Calculated properties

We ran rev-vdW-DF2 on the elementary step SiH3N(CH3)2* → N(CH3)2* + SiH3* over the Si termination of TaSi2(10-12) covered by an additional 11.8 Si atoms per nm² (in-plane cell area 1.53 nm²) and found that its N-Si distance in the transition state (breaking bond) is 2.40 Å, its magnitude of the transition state's imaginary frequency (rigid slab) is 192 cm-1, its net Bader charge on the adsorbate in the transition state is -0.35 e and its zero-point correction to the forward barrier is -0.05 eV.

We ran HISS on interstitial N in aluminum nitride (AlN) (total magnetic moment 1 μB for q = 0 and 0 μB for q = -1) (remark: this method missed its lab check) and found that its transition level above valence band (0/-1) is 3.21 eV and its transition level below conduction band (0/-1) is 3.40 eV.

We ran r²SCAN+rVV10 on an isolated hafnium adatom at an A step on Hf(0001) (remark: this method missed its lab check on metal adatoms; the program warned about an electronic state; the slab's magnetism may be an artefact) and found that its adsorption energy at the step's foot, from the free atom (negative if bound) is -6.103 eV.

We ran optB88-vdW//rev-vdW-DF2 on SiH3CH3 adsorbed on the silicon-terminated (112) face of tetragonal MoSi2 already carrying 16.9 silicon adatoms per square nanometer (in-plane cell area 1.24 nm²) (remark: the same calculation in rev-vdW-DF2 missed its lab check on clean surfaces; the surface itself rearranges; the layer rearranges into a lower form than its reference; the layer has a lower arrangement that the search missed) and found that its adsorption energy (negative if bound) is -0.44 eV and its change in adsorption energy from the clean surface (positive if weaker) is -0.06 eV.